Computed values

Compound & Symmetry & Method & Lowest optical-branch frequency at the BZ center (negative for an imaginary mode) [cm-1] \\
\hline
Ga$_{2}$Al$_{4}$AsBi$_{5}$ & P3m1, #156 & PET-OMAD-S (machine-learned potential) & 21.54 \\